PBEsol on HSE06 geometries run on rutile germanium oxide in #136, point defect Cr_Ge, charge 0, spin 1, about D2h symmetry, nucleus: Ge with 6 O at 1.88 to 1.92 Å, 3.43 Å from the atom with the most spin, mean of 4 alike finished: germanium-73 quadrupole coupling constant (QCC) = 15.0 MHz, spin-up minus spin-down electron count in the atom's Voronoi cell = 0.003 electrons